Relaxed structures from a DFT study of Ba on Al's site in Al7BN8 (Cm)

They can include metastable forms and reference structures, such as a clean host or a free molecule. Learned potentials proposed many of the starting structures, and made any amorphous part.

A periodic cell (Al41B6BaN48, charge -1), relaxed in r2SCAN with forces of up to 0.39 eV/Å left:
96
Lattice="9.7657 0 0.0055 4.8829 -9.1373 0.0027 -0.0177 0 -10.5579" pbc="T T T"
N 8.039 -2.98 -10.544
Al 9.904 -3.034 -10.539
Al 7.402 -4.485 -9.696
Al 2.551 -1.579 -9.706
N 10.415 -1.458 -9.662
N 4.758 -7.658 -9.613
Ba 7.251 -7.685 -9.593
N 10.371 -7.597 -9.621
Al 12.411 -7.585 -9.64
Al 2.448 -4.597 -9.637
N 5.505 -4.588 -9.649
N 10.362 -4.564 -9.612
N 5.531 -1.609 -9.604
Al 7.365 -1.566 -9.625
Al 4.968 -4.595 -7.869
Al 9.828 -4.548 -7.85
Al 4.956 -1.534 -7.858
Al 9.89 -1.496 -7.869
Al 4.782 -7.591 -7.783
Al 9.929 -7.64 -7.786
N 3.05 -4.699 -7.814
N 7.917 -4.463 -7.805
N 7.963 -1.629 -7.807
N 3.058 -1.417 -7.83
N 12.672 -7.47 -7.68
N 8.114 -7.759 -7.332
N 5.72 -9.081 -7.008
N 5.554 -6.113 -6.999
B 12.183 -6.107 -6.952
N 10.583 -6.048 -6.979
N 5.719 -3.067 -7.017
B 7.341 -3.057 -6.995
Al 2.51 -3.049 -7.016
N 10.432 -3.027 -7.006
N 5.567 -0.068 -6.96
Al 7.411 -6.091 -6.884
Al 7.377 -0.034 -6.943
B 7.407 -9.049 -6.842
N 12.756 -6.092 -5.375
N 7.865 -3.035 -5.432
Al 4.886 -6.094 -5.268
N 3.138 -3.067 -5.294
Al 5.006 -3.047 -5.267
Al 9.762 -3.045 -5.295
N 2.97 -0.053 -5.286
Al 4.87 -0.014 -5.264
Al 5.028 -9.131 -5.245
Al 9.876 -6.084 -5.239
N 8.009 -6.048 -5.162
N 8.037 -0.005 -5.234
N 10.384 -7.642 -4.373
Al 12.268 -7.649 -4.36
N 5.487 -4.588 -4.362
Al 2.5 -4.543 -4.385
Al 7.358 -4.55 -4.373
N 10.391 -4.527 -4.37
Al 2.477 -1.615 -4.375
N 10.37 -1.558 -4.364
N 5.504 -1.517 -4.355
Al 7.381 -1.495 -4.369
N 5.511 -7.584 -4.345
Al 7.39 -7.577 -4.325
Al 4.985 -7.616 -2.564
Al 9.831 -7.617 -2.592
Al 4.961 -4.553 -2.579
N 7.914 -4.603 -2.595
Al 9.823 -4.569 -2.599
N 3.05 -4.455 -2.557
N 3.023 -1.742 -2.59
Al 4.935 -1.548 -2.579
Al 9.853 -1.52 -2.585
N 12.834 -7.74 -2.531
N 7.931 -7.513 -2.511
N 7.943 -1.397 -2.546
N 10.432 -6.093 -1.786
Al 12.247 -6.093 -1.761
B 2.469 -3.086 -1.754
Al 2.542 -0.083 -1.767
N 5.734 -0.008 -1.81
B 7.319 -0.03 -1.76
N 5.706 -6.076 -1.7
B 7.393 -5.957 -1.713
N 10.596 -3.057 -1.742
N 5.552 -3.044 -1.71
Al 7.395 -3.012 -1.704
N 0.68 -0.005 -1.697
N 8.027 -5.771 -0.341
N 3.377 -0.36 -0.21
N 7.748 -0.067 -0.186
N 2.995 -3.133 -0.145
Al 4.843 -6.06 -0.001
Al 9.843 -6.064 -0.035
N 12.763 -6.028 -0.034
Al 4.888 -3.061 0.003
Al 5.154 -0.052 -0.012
Al 9.617 -0.054 -0.041

A periodic cell (Al41B6BaN48, charge +1), relaxed in r2SCAN with forces of up to 0.18 eV/Å left:
96
Lattice="9.7657 0 0.0055 4.8829 -9.1373 0.0027 -0.0177 0 -10.5579" pbc="T T T"
Al 9.898 -3.034 -10.548
N 5.017 -7.641 -9.658
Al 12.338 -7.59 -9.668
N 5.489 -4.579 -9.655
Al 7.357 -4.47 -9.679
Al 2.501 -1.542 -9.688
N 10.386 -1.472 -9.654
N 10.34 -7.595 -9.61
Al 2.458 -4.597 -9.647
N 10.353 -4.581 -9.635
N 5.494 -1.583 -9.623
Al 7.357 -1.563 -9.642
Ba 7.456 -7.568 -9.347
Al 4.956 -4.597 -7.874
Al 9.83 -4.553 -7.862
Al 4.955 -1.532 -7.857
Al 9.861 -1.525 -7.872
Al 4.809 -7.61 -7.818
Al 10.055 -7.636 -7.754
N 12.69 -7.497 -7.752
N 3.043 -4.702 -7.813
N 7.919 -4.5 -7.823
N 7.938 -1.665 -7.812
N 3.038 -1.373 -7.796
N 8.106 -7.799 -7.224
N 5.725 -9.112 -7.016
N 5.55 -6.125 -7.012
B 12.206 -6.067 -6.96
N 10.599 -6.043 -6.976
Al 2.501 -3.053 -7
N 5.714 -3.068 -7.028
B 7.33 -3.033 -6.991
N 10.429 -3.04 -7.014
N 5.578 -0.072 -6.952
Al 7.396 -0.058 -6.954
Al 7.377 -6.024 -6.83
B 2.483 -0.052 -6.843
N 12.754 -6.095 -5.4
N 7.863 -3.043 -5.434
Al 4.88 -6.098 -5.274
N 3.142 -3.059 -5.286
Al 5.011 -3.051 -5.27
Al 9.764 -3.047 -5.299
N 2.981 -0.056 -5.296
Al 0.139 -0.004 -5.25
N 8.028 -6.056 -5.154
Al 9.898 -6.079 -5.226
Al 4.89 -0.029 -5.247
N 8.038 -0.009 -5.248
Al 12.266 -7.654 -4.372
N 5.506 -7.59 -4.366
N 10.383 -7.646 -4.374
N 5.493 -4.594 -4.374
Al 7.362 -4.551 -4.358
Al 2.503 -4.54 -4.386
N 10.395 -4.525 -4.369
N 10.375 -1.561 -4.369
N 5.511 -1.525 -4.354
Al 7.385 -1.496 -4.369
Al 7.377 -7.582 -4.333
Al 2.479 -1.623 -4.349
Al 4.959 -7.624 -2.589
Al 9.831 -7.612 -2.598
N 7.921 -4.632 -2.568
Al 9.837 -4.561 -2.604
Al 4.952 -4.548 -2.596
N 3.043 -4.445 -2.55
N 3.029 -1.707 -2.556
Al 4.943 -1.549 -2.586
Al 9.839 -1.519 -2.592
N 12.813 -7.741 -2.536
N 7.918 -7.487 -2.522
N 7.93 -1.398 -2.541
N 5.697 -6.081 -1.754
N 10.428 -6.089 -1.778
Al 12.255 -6.089 -1.757
B 7.348 -6.031 -1.796
Al 2.501 -0.039 -1.767
N 5.719 -0.004 -1.79
B 7.324 -0.018 -1.759
B 2.458 -3.064 -1.75
N 5.544 -3.047 -1.714
Al 7.383 -3.019 -1.715
N 10.593 -3.048 -1.744
N 0.659 -0.004 -1.731
N 7.941 -5.879 -0.355
N 3.266 -0.211 -0.151
N 7.787 -0.043 -0.167
N 2.987 -3.088 -0.132
Al 4.897 -6.068 -0.033
Al 9.86 -6.07 -0.049
N 12.802 -6.052 -0.022
Al 4.879 -3.059 -0.006
N 8.043 -3.011 0.005
Al 5.107 -0.039 -0.02
Al 9.677 -0.036 -0.049

A periodic cell (Al41B6BaN48, charge +1, atomic moments summing to 1.4 μB), relaxed in r2SCAN with forces of up to 0.40 eV/Å left:
96
Lattice="9.7657 0 0.0055 4.8829 -9.1373 0.0027 -0.0177 0 -10.5579" pbc="T T T"
N 8.036 -3.002 -10.551
Al 9.909 -3.025 -10.544
Al 12.437 -7.595 -9.653
N 5.5 -4.598 -9.654
Al 2.529 -1.548 -9.695
N 10.403 -1.462 -9.653
N 4.836 -7.657 -9.622
N 10.365 -7.6 -9.625
Al 2.453 -4.585 -9.637
N 10.357 -4.564 -9.622
Al 7.364 -4.434 -9.648
N 5.51 -1.605 -9.609
Al 7.356 -1.562 -9.632
Ba 7.32 -7.584 -9.539
Al 4.95 -4.597 -7.869
Al 9.833 -4.548 -7.854
Al 4.951 -1.535 -7.855
Al 9.867 -1.516 -7.872
Al 4.772 -7.605 -7.786
Al 10.056 -7.635 -7.795
N 3.042 -4.699 -7.812
N 7.922 -4.486 -7.817
N 7.942 -1.652 -7.804
N 3.037 -1.384 -7.802
N 12.658 -7.482 -7.698
N 8.11 -7.795 -7.28
N 5.718 -9.103 -7.018
N 5.543 -6.124 -7.008
N 10.583 -6.044 -6.973
Al 2.5 -3.053 -7.002
N 5.714 -3.07 -7.019
B 7.326 -3.026 -6.981
N 10.427 -3.032 -7.009
N 5.561 -0.068 -6.955
B 12.188 -6.093 -6.948
Al 7.372 -6.028 -6.864
Al 7.377 -0.051 -6.94
B 2.479 -0.044 -6.872
N 12.749 -6.091 -5.384
N 7.865 -3.044 -5.427
Al 4.876 -6.099 -5.267
N 3.142 -3.059 -5.289
Al 5.01 -3.055 -5.264
Al 9.767 -3.038 -5.296
N 2.981 -0.037 -5.33
Al 5.02 -9.136 -5.246
N 8.025 -6.073 -5.179
Al 9.899 -6.081 -5.225
Al 4.892 -0.031 -5.249
N 8.035 -0.011 -5.239
Al 12.265 -7.654 -4.365
N 5.508 -7.589 -4.353
N 10.38 -7.648 -4.371
N 5.498 -4.6 -4.362
Al 7.364 -4.563 -4.373
Al 2.501 -4.535 -4.386
N 10.389 -4.522 -4.371
Al 2.485 -1.612 -4.366
N 10.381 -1.551 -4.366
N 5.507 -1.528 -4.351
Al 7.382 -1.499 -4.365
Al 7.378 -7.585 -4.327
Al 4.968 -7.631 -2.575
Al 9.837 -7.621 -2.593
Al 4.957 -4.554 -2.584
N 7.927 -4.644 -2.565
Al 9.852 -4.563 -2.604
N 3.049 -4.443 -2.554
N 3.032 -1.712 -2.572
Al 4.943 -1.555 -2.581
Al 9.854 -1.515 -2.587
N 12.822 -7.746 -2.533
N 7.923 -7.496 -2.507
N 7.94 -1.403 -2.544
N 10.435 -6.093 -1.79
Al 12.256 -6.091 -1.775
B 7.359 -6.016 -1.801
B 2.466 -3.075 -1.753
N 5.724 -0.012 -1.799
B 7.315 -0.032 -1.761
N 5.709 -6.091 -1.711
N 5.551 -3.053 -1.708
N 10.599 -3.051 -1.743
Al 7.388 -3.011 -1.71
Al 2.528 -0.069 -1.748
N 0.677 -0.002 -1.703
N 8.036 -5.74 -0.406
N 7.76 -0.068 -0.18
N 2.989 -3.102 -0.132
N 3.316 -0.25 -0.143
Al 4.832 -6.062 -0.016
Al 9.943 -6.071 -0.035
N 12.754 -6.029 -0.036
Al 4.878 -3.061 -0.001
Al 5.132 -0.051 -0.012
Al 9.635 -0.059 -0.045

A periodic cell (Al41B6BaN48, charge +3), relaxed in r2SCAN with forces of up to 0.18 eV/Å left:
96
Lattice="9.7657 0 0.0055 4.8829 -9.1373 0.0027 -0.0177 0 -10.5579" pbc="T T T"
Al 4.988 -6.063 -10.554
Al 12.36 -7.64 -9.891
N 10.398 -7.539 -9.71
Al 2.461 -4.614 -9.681
Al 7.354 -4.427 -9.691
Al 2.513 -1.543 -9.73
N 5.529 -1.543 -9.659
Al 7.378 -1.513 -9.703
N 5.233 -7.61 -9.628
N 10.368 -4.571 -9.642
N 5.477 -4.515 -9.64
N 10.408 -1.471 -9.617
Ba 7.689 -7.565 -8.964
N 12.601 -7.785 -8.012
Al 4.613 -7.453 -7.944
Al 10.758 -7.511 -7.902
Al 4.917 -4.522 -7.895
Al 9.827 -4.513 -7.893
Al 9.74 -1.627 -7.921
Al 5.074 -1.526 -7.895
N 3.018 -4.684 -7.765
N 7.929 -4.398 -7.849
N 7.879 -1.726 -7.816
N 3.153 -1.505 -7.787
N 5.328 -9.056 -7.079
N 10.393 -9.096 -7.026
N 6.591 -8.718 -6.966
N 5.455 -6.076 -7.035
Al 2.492 -3.075 -6.953
N 5.718 -3.058 -7.005
B 7.334 -3.013 -7.01
N 10.434 -3.015 -6.997
Al 7.383 -0.154 -6.98
N 10.649 -5.929 -6.947
B 12.134 -5.658 -6.763
Al 7.176 -5.633 -6.771
B 2.769 -0.553 -6.761
N 12.742 -6.014 -5.411
N 7.865 -3.063 -5.421
N 3.096 -0.19 -5.385
Al 9.883 -9.13 -5.261
Al 4.863 -6.076 -5.265
N 8.005 -6.114 -5.275
N 3.13 -3.069 -5.251
Al 5.006 -3.05 -5.254
Al 9.761 -3.029 -5.278
N 7.953 -0.006 -5.26
Al 9.875 -6.073 -5.233
Al 4.876 -9.127 -5.099
Al 7.397 -7.666 -4.417
N 5.511 -7.581 -4.396
N 10.427 -7.608 -4.416
Al 12.266 -7.611 -4.364
N 5.519 -4.597 -4.378
N 10.356 -4.518 -4.357
N 5.503 -1.514 -4.364
Al 7.366 -1.523 -4.355
N 10.409 -1.527 -4.379
Al 7.387 -4.586 -4.31
Al 2.469 -4.505 -4.308
Al 2.516 -1.64 -4.264
N 8.055 -7.844 -2.756
Al 9.858 -7.658 -2.635
N 12.889 -7.705 -2.57
Al 5.058 -7.584 -2.567
Al 9.845 -4.568 -2.573
Al 4.95 -4.51 -2.595
Al 4.951 -1.515 -2.576
Al 9.88 -1.499 -2.567
N 7.976 -1.387 -2.58
N 7.917 -4.617 -2.525
N 3.055 -4.447 -2.531
N 3.045 -1.755 -2.488
N 10.439 -6.11 -1.8
Al 12.276 -6.091 -1.762
N 5.789 -0.006 -1.793
B 7.387 -0.032 -1.782
N 5.594 -9.124 -1.726
N 5.762 -5.998 -1.732
B 2.479 -3.063 -1.731
N 5.569 -3.019 -1.728
Al 7.403 -2.953 -1.711
N 10.605 -3.046 -1.74
Al 2.557 -0.052 -1.718
B 7.264 -5.674 -1.576
N 7.918 -5.829 -0.261
N 7.902 -0.055 -0.255
Al 9.801 -6.027 -0.098
N 2.996 -3.094 -0.113
Al 4.916 -9.12 -0.03
N 12.897 -6.043 -0.041
Al 4.886 -3.024 -0.027
N 8.059 -2.972 0.002
Al 9.922 -3.022 0.002
N 3.248 -0.129 -0.037
Al 5.084 -0.009 -0.048

A periodic cell (Al41B6BaN48, charge +3, atomic moments summing to 1.4 μB), relaxed in r2SCAN with forces of up to 0.16 eV/Å left:
96
Lattice="9.7657 0 0.0055 4.8829 -9.1373 0.0027 -0.0177 0 -10.5579" pbc="T T T"
Al 5.017 -6.075 -10.547
Al 9.914 -3.014 -10.548
Al 12.379 -7.626 -9.88
N 10.421 -7.53 -9.727
Al 2.474 -4.607 -9.681
Al 7.355 -4.419 -9.687
Al 2.515 -1.524 -9.678
N 5.53 -1.541 -9.657
Al 7.379 -1.51 -9.697
N 5.282 -7.61 -9.625
N 10.377 -4.572 -9.645
N 5.482 -4.513 -9.643
N 10.405 -1.477 -9.608
Ba 7.767 -7.527 -8.911
N 12.622 -7.743 -8.008
Al 4.67 -7.522 -7.933
Al 10.783 -7.512 -7.914
Al 4.905 -4.535 -7.902
Al 9.832 -4.503 -7.894
N 7.936 -4.389 -7.855
Al 9.715 -1.605 -7.911
Al 5.072 -1.521 -7.887
N 3.012 -4.684 -7.767
N 7.851 -1.726 -7.816
N 3.163 -1.498 -7.762
N 6.507 -8.798 -7.124
N 5.169 -9.105 -7.005
N 10.419 -9.092 -7.033
N 5.462 -6.083 -7.035
N 10.638 -5.931 -6.954
Al 2.49 -3.068 -6.956
N 5.715 -3.07 -7.007
B 7.326 -3.003 -7.018
N 10.43 -3.005 -7.002
Al 7.414 -0.127 -6.98
B 12.134 -5.678 -6.778
Al 7.162 -5.58 -6.755
B 2.699 -0.531 -6.736
N 12.737 -6.023 -5.411
N 7.868 -3.067 -5.421
N 3.123 -0.17 -5.373
Al 4.856 -6.092 -5.272
N 7.995 -6.112 -5.27
N 3.126 -3.077 -5.251
Al 5 -3.056 -5.258
Al 9.766 -3.026 -5.28
Al 5.005 -0.018 -5.28
Al 9.869 -6.077 -5.242
N 7.921 -0.012 -5.234
Al 9.743 -0.019 -5.137
Al 7.363 -7.694 -4.519
N 5.5 -7.602 -4.394
N 10.413 -7.616 -4.416
Al 12.263 -7.617 -4.373
N 5.513 -4.607 -4.383
N 10.347 -4.526 -4.358
N 5.507 -1.532 -4.357
Al 7.361 -1.527 -4.35
N 10.406 -1.536 -4.36
Al 7.38 -4.577 -4.31
Al 2.462 -4.509 -4.316
Al 2.515 -1.633 -4.288
N 8.109 -7.972 -2.828
Al 9.95 -7.654 -2.628
N 12.868 -7.692 -2.568
Al 5.03 -7.585 -2.572
Al 4.942 -4.508 -2.605
Al 9.849 -4.547 -2.576
Al 4.965 -1.534 -2.579
Al 9.875 -1.498 -2.568
N 7.975 -1.376 -2.57
N 7.92 -4.599 -2.528
N 3.048 -4.432 -2.532
N 3.057 -1.743 -2.503
N 10.435 -6.096 -1.8
Al 12.285 -6.071 -1.752
N 5.78 -5.996 -1.754
N 5.788 -0.018 -1.784
B 7.398 -0.039 -1.77
N 5.593 -9.114 -1.728
B 2.478 -3.057 -1.723
N 5.573 -3.031 -1.721
N 10.612 -3.038 -1.736
Al 7.406 -2.933 -1.702
Al 2.535 -0.117 -1.669
B 7.243 -5.583 -1.55
N 7.906 -5.814 -0.279
N 7.914 -0.048 -0.249
Al 9.793 -6.018 -0.095
N 2.994 -3.072 -0.108
Al 4.937 -9.115 -0.009
N 12.92 -6.035 -0.042
Al 4.883 -3.022 -0.018
N 8.066 -2.968 0.003
N 3.246 -0.114 -0.019
Al 5.082 -0.003 -0.031

A periodic cell (Al41B6BaN48, atomic moments summing to 0.7 μB), relaxed in r2SCAN with forces of up to 0.34 eV/Å left:
96
Lattice="9.7657 0 0.0055 4.8829 -9.1373 0.0027 -0.0177 0 -10.5579" pbc="T T T"
Al 9.906 -3.029 -10.543
Al 12.415 -7.589 -9.65
N 5.504 -4.586 -9.653
Al 7.384 -4.457 -9.696
Al 2.528 -1.547 -9.693
N 10.401 -1.465 -9.652
N 4.855 -7.648 -9.624
N 10.363 -7.591 -9.622
Al 2.454 -4.593 -9.64
N 10.359 -4.569 -9.624
N 5.515 -1.598 -9.61
Al 7.361 -1.558 -9.637
Ba 7.355 -7.563 -9.498
Al 4.959 -4.6 -7.873
Al 9.829 -4.553 -7.858
Al 4.952 -1.537 -7.857
Al 9.871 -1.514 -7.869
Al 4.79 -7.61 -7.795
Al 9.997 -7.647 -7.785
N 3.043 -4.707 -7.81
N 7.917 -4.489 -7.824
N 7.945 -1.651 -7.808
N 3.043 -1.398 -7.8
N 12.675 -7.486 -7.703
N 8.102 -7.805 -7.28
N 5.718 -9.106 -7.004
N 5.548 -6.125 -7.005
N 10.582 -6.055 -6.98
B 12.19 -6.096 -6.956
Al 2.503 -3.057 -7.002
N 5.716 -3.071 -7.024
B 7.336 -3.042 -6.998
N 10.429 -3.037 -7.009
N 5.565 -0.072 -6.952
Al 7.386 -6.06 -6.865
Al 7.381 -0.047 -6.944
B 2.495 -0.018 -6.847
N 12.749 -6.096 -5.385
N 7.863 -3.042 -5.439
Al 4.877 -6.098 -5.271
N 3.138 -3.064 -5.284
Al 5.006 -3.054 -5.27
Al 9.763 -3.046 -5.297
N 2.974 -0.06 -5.288
N 8.021 -6.067 -5.172
Al 9.891 -6.085 -5.231
Al 0.138 -0.004 -5.243
Al 4.879 -0.031 -5.248
N 8.033 -0.011 -5.238
Al 12.264 -7.654 -4.363
N 5.507 -7.588 -4.355
N 10.381 -7.649 -4.372
N 5.489 -4.596 -4.369
Al 7.359 -4.557 -4.383
Al 2.501 -4.543 -4.383
N 10.391 -4.528 -4.371
Al 2.478 -1.62 -4.354
N 10.372 -1.563 -4.362
N 5.508 -1.529 -4.351
Al 7.383 -1.502 -4.367
Al 7.383 -7.587 -4.327
Al 4.974 -7.619 -2.573
Al 9.831 -7.614 -2.593
Al 4.958 -4.551 -2.586
N 7.918 -4.61 -2.603
Al 9.831 -4.561 -2.604
N 3.048 -4.445 -2.554
N 3.028 -1.718 -2.566
Al 4.94 -1.549 -2.578
Al 9.85 -1.515 -2.583
N 12.826 -7.74 -2.533
N 7.922 -7.491 -2.515
N 7.939 -1.395 -2.544
N 10.435 -6.087 -1.791
Al 12.255 -6.088 -1.764
B 7.377 -5.986 -1.777
N 5.724 -0.006 -1.797
B 7.321 -0.024 -1.759
N 5.71 -6.077 -1.725
B 2.466 -3.071 -1.745
N 10.597 -3.051 -1.743
N 5.551 -3.047 -1.711
Al 7.392 -3.013 -1.716
Al 2.528 -0.057 -1.746
N 0.674 0 -1.708
N 8.009 -5.781 -0.381
N 3.319 -0.267 -0.155
N 7.769 -0.058 -0.181
N 2.991 -3.107 -0.13
Al 4.86 -6.062 -0.017
Al 9.876 -6.062 -0.048
N 12.777 -6.032 -0.033
Al 4.883 -3.059 0
N 8.055 -2.984 0.002
Al 5.126 -0.045 -0.011
Al 9.649 -0.044 -0.038

A periodic cell (Al41B6BaN48, charge +2, atomic moments summing to 0.7 μB), relaxed in r2SCAN with forces of up to 0.21 eV/Å left:
96
Lattice="9.7657 0 0.0055 4.8829 -9.1373 0.0027 -0.0177 0 -10.5579" pbc="T T T"
Al 5.011 -6.073 -10.548
Al 12.377 -7.63 -9.883
N 10.42 -7.535 -9.719
Al 2.467 -4.61 -9.678
Al 7.354 -4.433 -9.7
Al 2.513 -1.528 -9.707
N 5.529 -1.538 -9.656
Al 7.379 -1.512 -9.697
N 5.271 -7.614 -9.626
N 10.371 -4.574 -9.646
N 5.478 -4.511 -9.641
N 10.406 -1.48 -9.617
Ba 7.761 -7.552 -8.935
N 12.612 -7.755 -8.006
Al 4.661 -7.521 -7.934
Al 10.775 -7.506 -7.905
Al 4.911 -4.53 -7.897
Al 9.827 -4.508 -7.896
N 7.927 -4.398 -7.854
Al 9.728 -1.607 -7.916
Al 5.066 -1.513 -7.887
N 3.014 -4.674 -7.762
N 7.862 -1.73 -7.818
N 3.15 -1.482 -7.77
N 6.521 -8.743 -7.081
N 5.185 -9.104 -7.026
N 10.415 -9.089 -7.027
N 5.452 -6.08 -7.039
Al 2.492 -3.056 -6.955
N 5.711 -3.06 -7.005
B 7.327 -3.01 -7.015
N 10.431 -3.011 -7.004
Al 7.409 -0.139 -6.972
N 10.643 -5.926 -6.948
B 12.137 -5.666 -6.769
Al 7.17 -5.631 -6.775
B 2.704 -0.512 -6.737
N 12.742 -6.016 -5.409
N 7.867 -3.069 -5.422
N 3.13 -0.176 -5.38
Al 4.864 -6.094 -5.27
N 8 -6.121 -5.282
Al 5.004 -3.053 -5.252
Al 9.765 -3.026 -5.281
Al 5.002 -0.008 -5.263
Al 9.871 -6.08 -5.235
N 3.128 -3.069 -5.249
N 7.93 -0.011 -5.232
Al 9.756 -0.011 -5.148
Al 7.399 -7.694 -4.433
N 5.507 -7.601 -4.405
N 10.424 -7.61 -4.412
Al 12.262 -7.619 -4.357
N 5.516 -4.606 -4.382
N 10.354 -4.522 -4.361
N 5.514 -1.53 -4.356
N 10.411 -1.535 -4.37
Al 7.386 -4.593 -4.316
Al 2.468 -4.504 -4.311
Al 2.525 -1.618 -4.277
Al 7.367 -1.527 -4.348
N 8.048 -7.837 -2.758
Al 9.851 -7.656 -2.637
N 12.892 -7.702 -2.564
Al 5.066 -7.59 -2.576
Al 9.846 -4.566 -2.576
Al 4.951 -4.511 -2.596
Al 4.952 -1.517 -2.578
Al 9.884 -1.498 -2.571
N 7.979 -1.386 -2.57
N 7.92 -4.609 -2.534
N 3.055 -4.444 -2.531
N 3.046 -1.75 -2.49
N 10.442 -6.108 -1.8
Al 12.282 -6.09 -1.757
N 5.791 -0.005 -1.792
B 7.392 -0.032 -1.777
N 5.595 -9.127 -1.723
N 5.76 -5.996 -1.74
B 2.479 -3.056 -1.732
N 5.569 -3.02 -1.723
Al 7.406 -2.953 -1.71
N 10.607 -3.047 -1.739
Al 2.559 -0.043 -1.714
B 7.267 -5.67 -1.577
N 7.906 -5.831 -0.268
N 7.91 -0.05 -0.246
Al 9.789 -6.026 -0.103
N 2.994 -3.085 -0.108
Al 4.931 -9.118 -0.02
N 12.913 -6.036 -0.04
Al 4.883 -3.02 -0.021
N 8.059 -2.97 0.003
Al 9.923 -3.021 0.004
N 3.249 -0.121 -0.033
Al 5.085 -0.003 -0.047

A periodic cell (Al41B6BaN48, charge -1), relaxed in r2SCAN with forces of up to 0.30 eV/Å left:
96
Lattice="9.7657 0 0.0055 4.8829 -9.1373 0.0027 -0.0177 0 -10.5579" pbc="T T T"
Al 4.867 -3.03 -10.529
N 8.015 -3.013 -10.535
Al 9.888 -3.042 -10.506
N 3.145 -0.021 -10.546
N 5.644 -7.627 -10.061
Al 7.447 -7.535 -9.801
N 10.334 -7.578 -9.746
Al 12.178 -7.567 -9.699
Al 2.486 -4.614 -9.65
Al 7.375 -4.523 -9.656
N 10.366 -4.606 -9.641
N 5.488 -4.543 -9.637
Al 2.481 -1.471 -9.61
N 5.489 -1.526 -9.629
Al 7.371 -1.524 -9.648
N 10.363 -1.475 -9.598
N 8.016 -7.22 -8.093
Al 9.84 -7.528 -7.927
Al 9.778 -4.593 -7.881
Al 4.94 -1.476 -7.858
Ba 5.038 -7.72 -7.759
N 12.353 -7.45 -7.842
N 3.041 -4.74 -7.827
Al 4.969 -4.487 -7.84
N 7.913 -4.26 -7.825
Al 9.799 -1.676 -7.825
N 7.904 -1.56 -7.802
N 3.058 -1.524 -7.743
B 12.097 -6.114 -7.08
N 10.296 -9.093 -6.994
Al 12.131 -9.094 -6.985
N 10.526 -6.029 -6.977
Al 7.449 -5.897 -6.99
Al 2.475 -3.178 -6.963
N 10.413 -3.169 -6.986
B 7.328 -2.984 -7.024
N 5.709 -2.934 -7.017
N 5.686 -5.689 -6.759
N 0.989 -0.565 -6.687
B 2.389 -0.619 -6.651
N 7.866 -3.036 -5.41
N 12.767 -6.113 -5.349
Al 9.762 -3.101 -5.271
Al 5.019 -3.037 -5.266
N 3.014 -0.128 -5.306
Al 4.883 -0.015 -5.259
N 8.007 -0.009 -5.282
N 8.047 -6.095 -5.236
Al 9.901 -6.103 -5.238
Al 4.892 -6.014 -5.199
N 3.131 -3.086 -5.243
Al 0.106 -0.114 -5.128
N 10.394 -7.658 -4.358
Al 12.275 -7.65 -4.362
N 5.504 -7.617 -4.4
Al 7.387 -7.608 -4.403
Al 7.365 -4.593 -4.383
Al 7.378 -1.507 -4.37
Al 2.502 -4.576 -4.347
N 10.4 -4.568 -4.335
N 5.498 -4.521 -4.285
Al 2.476 -1.653 -4.272
N 10.361 -1.662 -4.259
N 5.51 -1.503 -4.347
Al 4.993 -7.623 -2.593
Al 9.837 -7.609 -2.591
N 7.926 -7.513 -2.558
N 7.937 -4.649 -2.56
Al 9.848 -4.576 -2.579
Al 4.944 -4.506 -2.559
Al 4.971 -1.534 -2.572
N 12.829 -7.751 -2.524
N 3.04 -4.433 -2.497
N 3.058 -1.687 -2.478
Al 9.815 -1.573 -2.536
N 7.913 -1.396 -2.521
N 10.602 -9.136 -1.754
N 10.446 -6.094 -1.754
N 5.718 -6.038 -1.83
B 7.35 -6.013 -1.767
N 0.671 -0.049 -1.803
Al 12.28 -6.099 -1.714
B 2.465 -3.054 -1.682
N 10.598 -3.067 -1.687
N 5.549 -3.023 -1.676
Al 7.384 -3.038 -1.698
Al 2.504 -0.011 -1.709
B 7.348 -0.001 -1.733
N 7.893 -5.987 -0.268
N 12.762 -9.131 -0.132
Al 5.038 -6.061 -0.071
Al 9.76 -6.07 -0.052
N 2.986 -3.041 -0.082
Al 0.023 -0.001 -0.086
N 12.919 -6.087 0.006
Al 5.016 -0.004 -0.009
